Computed values

With PBEsol, we obtain for the (11-20) surface plane of NbTaLi2O6 (space group R-3, #148) (5.2 Å thick) a nearest-neighbor distance averaged over all atoms of 1.867 angstrom, a slab thickness between the outermost nuclei of 5.513 angstrom and a shortest interatomic distance d_min of 1.776 angstrom.

Calculations on the (10-10) surface plane of Al3Cu2 (space group P-3m1, #164) (3.6 Å thick) with PBE yield a nearest-neighbor distance averaged over all atoms of 2.513 angstrom, a slab thickness between the outermost nuclei of 2.386 angstrom and a shortest interatomic distance d_min of 2.512 angstrom.

With PBE+D3(BJ), we obtain for a 2D sheet of In3Se2S (space group Cm, #8) (2 monolayers) a nearest-neighbor distance averaged over all atoms of 2.599 angstrom, a vertical distance between the top and bottom atoms of 13.69 angstrom and a mean interlayer spacing ⟨d⟩ of 8.259 angstrom.

With PBEsol, we obtain for the (110) surface plane of TlNaGeF6 (space group F-43m, #216) (8.8 Å thick) a nearest-neighbor distance averaged over all atoms of 1.960 angstrom, a slab thickness between the outermost nuclei of 8.452 angstrom and a shortest interatomic distance d_min of 1.797 angstrom.

Calculations on a (0001) surface slab of Ni2Fe3 (≈8-Å-thick layer, film plane {111} in the underlying cubic frame, outermost Fe exchanged for W) with PBE yield a nearest-neighbor distance averaged over all atoms of 2.353 angstrom, a vertical distance between the top and bottom atoms of 7.154 angstrom and a nearest-neighbour separation between a substitutional atom and the host film of 2.339 angstrom.

Calculations on the (100) surface plane of stishovite (silicon dioxide) (space group P4_2/mnm, #136) (18.9 Å thick) with PBEsol yield a nearest-neighbor distance averaged over all atoms of 1.752 angstrom, a slab thickness between the outermost nuclei of 18.59 angstrom and a shortest interatomic distance d_min of 1.692 angstrom.

Calculations on the (100) surface plane of Mg4HgTe5 (space group I-4, #82) (10.2 Å thick) with r2SCAN yield a nearest-neighbor distance averaged over all atoms of 2.753 angstrom, a slab thickness between the outermost nuclei of 9.286 angstrom and a shortest interatomic distance d_min of 2.723 angstrom.

Calculations on the (100) surface plane of RbCsO2 (space group Imm2, #44) (8.4 Å thick) with PBEsol yield a nearest-neighbor distance averaged over all atoms of 2.121 angstrom, a slab thickness between the outermost nuclei of 6.558 angstrom and a shortest interatomic distance d_min of 1.498 angstrom.